DFT results

PBEsol on HSE06 geometries gives Pd at the Ga position in gallium arsenide (charge -1, spin 1, about C3v symmetry, nucleus: As with 4 Ga at 2.44 to 2.45 Å, 6.25 Å from the atom with the most spin, mean of 3 alike) (remark: the ground state is unsure; sensitive to the k-mesh; the isotropic part lacks core polarization; in a test radical the isotropic part was over 25% off the all-electron value) an isotropic ⁷⁵As hyperfine coupling a of 8.83 MHz and an axial ⁷⁵As hyperfine coupling b (A∥ = a + 2b) of 2.93 MHz.